gallium(III) arsenide (GaAs) in #216, ordered alloy formed by replacing 1 out of every 8 Ga atoms with C, neutral Ga7CAs8 supercell, space group F-43m, uniaxial tension along [111], all other stress components relaxed by r2SCAN (remark: run without spin, though a magnetic state lies lower at the highest stress) -> C-As bond length (most elongated bond of this type) under a tensile strain of 10% 3.082 Å, C-As bond length (most elongated bond of this type) under a tensile strain of 10.6% 3.207 Å, C-As bond length (most elongated bond of this type) under a tensile strain of 11.2% 3.337 Å